Calculated properties

the reaction MoO2(acac)2(g) + 11 H2O2(g) → Mo(s) + 10 CO(g) + 18 H2O(g), acac: acetylacetonate by ωB97M(2) with measured sublimation enthalpies (remark: the same calculation in ωB97M-V missed its lab check) → reaction enthalpy at 298 K -27.96 eV